| compound | symmetry | theory | calculated energy of the lowest unoccupied state relative to the highest occupied state [eV] |
|---|---|---|---|
| LaAuSb | P6_3/mmc | vdW-DF2 | 0.000 |